Computed values

[r²SCAN+rVV10 on rev-vdW-DF2 geometries] bare Co(0001) surface, ordered monolayer of the sulfonic acid C6H6O3S (R-SO3H → RSO3* + ½ H2, R = phenyl), 2-molecule cell, 3.81 molecules/nm² (remark: not checked against measurements; uncertain by about 0.2 μB): change in spin moment of the ferromagnetic slab upon adsorption = 0.3 μB per molecule
[rev-vdW-DF2] bare Ni(111), ordered monolayer of the amine C12H27N (R-NH2 → RNH2*, R = dodecyl), 5.5 molecules per nm², 2 per cell (remark: not checked against measurements; uncertain by about 0.2 μB): change in spin moment of the ferromagnetic slab upon adsorption = -0.2 μB per molecule